DFT results

* C16H11ClO (P1, No. 1), +2.25% uniaxial strain along [010], other dimensions held: HSE06+D3(BJ) calculated E_g (direct) 3.095 eV, harmonic average of the effective mass of holes over crystal directions 2.898 m_0
* Ni5Cu4Sn2Sb (P3m1, No. 156): revTPSS (remark: doubtful: it includes the strain energy of another functional's geometry) heat of formation 0.0 eV atom⁻¹